1. Al3AsSb2 (space group Imm2), -1% biaxial strain parallel to (001): DFT (PBE) longest Sb–X distance (X = first-shell neighbor) 2.685 Å, out-of-plane strain normal to (001) 0.942 %